First-principles data

rev-vdW-DF2 run on adsorbate-free monoclinic ZrO2(-111), band of the umbrella of CH3 bonded to Si (3 modes per cell) at the reacting site after the step SiMe3(NMe2) → SiMe3* + NMe2*, in-plane cell area of 1.3 nm² (remark: not checked against measurements; the product may have lower forms) finished: IR intensity per cell with the field normal to the surface = 12 km/mol
rev-vdW-DF2 run on H–Si(100)(2×1) with one Si–H bond per dimer atom, band of the twist of CH2 bonded to two C (mixed with the rock of CH3 bonded to C; one mode per cell) at the reacting site after the step Si-H* + Ru(EtCp)(dmpd) → Si-Ru(EtCp)* + Hdmpd (dmpd = 2,4-dimethylpentadienyl), in-plane cell area of 1.2 nm² (remark: not checked against measurements; the product may have lower forms) finished: IR intensity per cell with the field normal to the surface = 2.1 km/mol
rev-vdW-DF2 run on OH-terminated amorphous InGaZnO4 (6.9 OH nm⁻²), band of the Si-H stretch of SiH2 bonded to two O (the lower in wavenumber of 2 such; one mode per cell) at the reacting site after the step O-H* + O-SiH2(NHtBu)* → (O)2SiH2* + tBuNH2 (earlier: SiH2(NHtBu)2 binds at O-H and loses NHtBu as tBuNH2), in-plane cell area of 1.2 nm² (remark: not checked against measurements; one small patch, and a learned potential made the glass; the product may have lower forms) finished: IR intensity per cell with the field normal to the surface = 12 km/mol
PBEsol run on SiO2(101) (α-cristobalite, 4.9 single silanols/nm²), band of the antisymmetric Ru-C stretch of CH bonded to two C and Ru (mixed with the skeletal bend at CH bonded to two C and Ru; one mode per cell) at the reacting site before the step O-Ru(C5H5)* + H2O + H2O → O-Ru(OH)* + CpH + H2O (earlier: RuCp2 binds at O-H and loses Cp as CpH), in-plane cell area of 1.6 nm² (remark: not checked against measurements; rough, from few k-points) finished: sum of the two in-plane components of the infrared intensity per cell = 6.3 km/mol
PBEsol run on clean Ru(0001), band of the Pt-C stretch of CH3 bonded to Pt (mixed with the skeletal bend at C bonded to three C and Pt; skeletal bend at CH bonded to two C, Pt and Ru; one mode per cell) at the reacting site after the step Pt(MeCp)Me3 → C9H15Pt* + H* (Pt(MeCp)Me3 dissociates at a C-H bond of the ring's methyl), in-plane cell area of 1.0 nm² (remark: not checked against measurements; the product may have lower forms) finished: IR intensity per cell with the field normal to the surface = 0.9 km/mol
rev-vdW-DF2 run on clean Mo(110), band of the O-C stretch of CH3 bonded to O (one mode per cell) at the reacting site before the step OMe* → H2C=O* + H* (earlier: OMe is adsorbed alone), in-plane cell area of 1.1 nm² (remark: not checked against measurements) finished: IR intensity per cell with the field normal to the surface = 44 km/mol
PBEsol run on clean Ir(111), band of the skeletal bend at N bonded to two C and two Ir (mixed with the antisymmetric Ir-N stretch of N bonded to two C and two Ir; skeletal bend at Ir bonded to 9 Ir and N; the 2nd highest in wavenumber of 3 such; one mode per cell) at the reacting site before the step NMe2* + H* → HNMe2 (earlier: HNMe2 dissociates at a bond to H), in-plane cell area of 1.0 nm² (remark: not checked against measurements) finished: IR intensity per cell with the field normal to the surface = 0.0 km/mol
rev-vdW-DF2 run on clean Rh(111), band of the antisymmetric Rh-N stretch of NH2 bonded to two Rh (2 modes per cell) at the reacting site after the step N2H4 → NH2* + NH2* (N2H4 dissociates at its N-N bond), in-plane cell area of 1.0 nm² (remark: not checked against measurements; the product may have lower forms) finished: IR intensity per cell with the field normal to the surface = 0.0 km/mol